Computed values

| formula | symmetry | system | lab value | theory | result |
|---|---|---|---|---|---|
| Rb2VCl2Br4 | I4/mmm | spins parallel | - | sX-LDA | maximum local spin moment 1.294 Bohr magnetons |
| K2PdTe2 | Cmc21 | - | - | revTPSS | average electron effective mass 0.50 m_0 |
| RhAgIr6 | P4/mmm | - | - | HSE12s | density of electronic states g(E) within roughly 0.2 eV on either side of the Fermi level 0.909 states/eV per atom; Voigt–Reuss–Hill shear modulus 157.3 GPa; VRH-averaged elastic modulus E 407.5 GPa; single-crystal elastic constant C11 522.9 GPa; single-crystal elastic constant C12 244.2 GPa; single-crystal elastic constant C13 241.8 GPa |
| ordered In0.75Ga0.25P | Amm2 | under biaxial strain of +1.5% in the (001) plane | - | PET-OMat-S (machine-learned potential) | elastic strain energy 3.072 meV per atom; ⟨σ∥⟩ (tension positive) 1.296 GPa |
| Ga3Al4As6Sb | Imm2 | - | - | DFT-HSE06 | formation energy from the elements -0.5 eV/atom |
| Cu2HgSnSTe3 | Cm | +3% uniaxial strain along [010] | - | BEEF-vdW | density of electronic states g(E) within roughly 0.2 eV on either side of the Fermi level 0.061 states/eV per atom |
| Ru3RhNiAl5 | P4mm | - | - | DFT-r2SCAN | D_calc 7.674 g cm⁻³; ⟨dNN⟩ 2.553 angstrom; unit-cell parameter a 2.978 angstrom; c 14.63 angstrom; average distance from the Rh site to its 8 nearest neighbors 2.600 angstrom |
| ScV2B6 | P6/mmm | P6/mmm configuration, 42% heteroatomic pairs | - | DFT-PBEsol | calculated electronic band gap 0.0 eV |
| SrLa2Te2F4 | I4/mmm | - | - | DFT-PBEsol | calculated minimum direct band gap 0.590 eV |
| Pb3HgSe4 | P1 | - | - | DFT-PBEsol | volume per atom 28 Å³ per atom |
| Hf2NbVO8F2 | Cm | external pressure of 2 GPa | - | DFT-r2SCAN | calculated minimum direct band gap 3.500 eV |
| 36H-silicon carbide | P3m1 | strained +2.25% in shear between [0001] and [11-20] | unstrained SiC (3C, F-43m): smallest direct gap = 6.0 eV (298 K) | DD-RSH-CAM | calculated minimum direct band gap 4.069 eV |